Computed values

[PBEsol] α-cristobalite SiO2(101) slab bearing 4.9 single silanols (≡Si-OH) per square nanometer of surface, band of the Si-O stretch of OH bonded to Si (mixed with the bend of OH bonded to Si; motion of the slab's own bonds; the higher in wavenumber of 2 such; one mode per cell) at the reacting site before the step O-H* + Ir(MeCp)(chd) → O-Ir(chd)* + MeCpH (chd = 1,3-cyclohexadiene), 1.6 nm² cell (remark: such values missed their lab check in r2SCAN+rVV10): harmonic wavenumber = 951 cm-1